compound & space group & system & experimental value & functional & remark & result \\
\hline
Rh3CuNi4 & Cmmm & - & - & PBEsol & - & D(E) averaged from about 0.4 eV below to about 0.4 eV above E$_F$ 1.628 states/eV per atom; spin polarization near the Fermi level -6.68 %; maximum spin magnetic moment on a single atom 0.262 μB; mixing energy relative to Rh$_3$Ni$_5$ and Rh$_3$Cu$_5$ in the Cmmm structure -6.329 meV per atom \\
Pd2AuSn & P4/mmm & - & - & r²SCAN & - & a 4.188 Å; unit-cell parameter c 3.838 Å \\
chalcopyrite AIS & - & - & bulk modulus 54.1 GPa (chalcopyrite) & PET-MAD-S 1.6 (machine-learned potential) & - & bulk modulus B 54 GPa \\
RbCrCl$_3$ & C2/c & Fe on the Cr site (site 2 of 2), site fraction 1/8 & - & DD-PBE0 & not the ground state & computed max. energy gap near E$_F$ 4.828 eV; computed energy separation between the highest filled and lowest empty states 4.828 eV; net spin magnetization integrated over the cell 32 μB; maximum spin magnetic moment on a single atom 3.695 μB \\
ZrTi$_2$MoN$_2$ & P2/m & C on the N site (next to 4 Ti and 2 Zr), site fraction 1/8 & - & HSE06 & - & substitution energy E$_{sub}$ 1.99 eV \\
Si$_7$C & Pm & - & - & r²SCAN & - & D(E) averaged from about 0.4 eV below to about 0.4 eV above E$_F$ 0.071 states/eV per atom \\
TaPt & Pmma & (001) facet, 19.9 Å slab & - & PBEsol & - & WF 4.21 eV \\
dicobalt boride & I4/mcm & (100) facet, 9.8 Å slab & - & HSE06 & doubtful: it includes the strain energy of another functional's geometry & surface energy per unit area 2.54 J/m2 \\
NbSe$_4$ & P4/mcc & (100) facet, 11.8 Å slab & - & HSE06 & doubtful: it includes the strain energy of another functional's geometry & surface energy per unit area 0.14 J/m2 \\
VSn$_2$ & P6$_2$22 & (0001) facet, 4.9 Å slab & - & PBEsol & - & spin polarization near the Fermi level 38.36 %; maximum spin magnetic moment on a single atom 2.456 μB \\
Ti4AuAg & P4/mmm & - & - & r²SCAN & - & volume 17.0 Å³/atom \\
Ti3VC2N2 & Cm & (010) surface, 5.9 Å film & - & r²SCAN & - & surface energy per unit area 3.17 J/m2 \\
Mo$_2$RuCu & P4mm & - & - & PBEsol & - & formation energy 0.22 eV/atom \\
In2AsBi & I-42d & - & - & r²SCAN & - & a 6.514 Å; unit-cell parameter c 12.54 Å \\
Nb$_8$CN$_3$ & P-3m1 & neutral C vacancy, 48-atom host supercell & - & r²SCAN & - & average outward relaxation of the first-neighbor shell around the defect 0.030 Å; maximum host-atom displacement Δr$_{max}$ 0.030 Å \\
Sn$_5$Ge$_2$Si$_5$ & Pm & - & - & PBEsol & - & formation energy 0.15 eV/atom \\
Zr4TaN4 & I4/m & - & - & PBEsol & - & min. optical phonon freq. at Γ (imag. as negative) 152.3 1/cm \\
TaWMo$_4$Al$_2$ & R-3m & - & - & PET-MAD-S 1.6 (machine-learned potential) & - & formation energy -0.07 eV/atom \\
BaNi3P2 & C2/m & - & - & r²SCAN & - & smallest interatomic separation 2.175 Å \\
ditantalum nitride & P-31m & S on the N site (site 2 of 2), site fraction 1/9 & - & AM05 & doubtful: it includes the strain energy of another functional's geometry & substitution energy E$_{sub}$ 3.19 eV \\
Au$_3$InSb$_2$ & I4/mmm & (100) facet, 7.9 Å slab & - & LDA & doubtful: it includes the strain energy of another functional's geometry & surface energy per unit area 1.05 J/m2 \\
Fe$_7$Rh & Im-3m & Ru on the Rh site, site fraction 1/4 & - & PBEsol & - & a 5.692 Å; doped-site bond distance d$_{avg}$, averaged over the 8 nearest neighbours 2.455 Å; relative change in mean atomic volume -0.372 % \\
HfMn4As2 & P42/mnm & - & - & mBEEF & - & D(E) averaged from about 0.4 eV below to about 0.4 eV above E$_F$ 0.666 states/eV per atom; spin polarization near the Fermi level -16.35 %; maximum spin magnetic moment on a single atom 1.630 μB \\
ilmenite-type ZnSnO3 & R-3 & Mn substituting for Sn, 1 in 8 & - & r²SCAN & - & a 5.259 Å; unit-cell parameter c 14.03 Å; doped-site bond distance d$_{avg}$, averaged over the 6 nearest neighbours 1.925 Å; relative change in mean atomic volume -1.726 % \\